{"formula": "tetragonal AlIr2ZrY", "sg": "I-4m2", "case": "-2.4% [001] uniaxial strain", "xc": "r²SCAN", "mean ε_trans [%]": 1.028}
{"formula": "CdHg5Te6", "sg": "P3m1", "case": "+1.6% uniaxial strain along [0001]", "xc": "r²SCAN", "mean ε_trans [%]": -0.444}
{"formula": "tetragonal CoLi2Sr2O2S2", "sg": "I4/mmm", "case": "+1.5% [001] uniaxial strain", "xc": "PBEsol", "mean ε_trans [%]": -0.280}